Formula & Case & Theory & Remark & Work-function-corrected In 3d5/2 core-level shift relative to In bonded to 3 C in gaseous InMe3 (adsorbate-free surface Φ added) [eV] \\
\hline
clean Ta(110) surface & In atom (in CH3In; bonded to C, and to 3 Ta of the surface) of reacted InMe3 (split into CH3In (on Ta) and 2 × CH3 (on Ta)), surface coverage 0.81 nm⁻² & RPBE ΔSCF on r2SCAN+rVV10 geometries & not checked against measurements; other products may be lower & -1.97 \\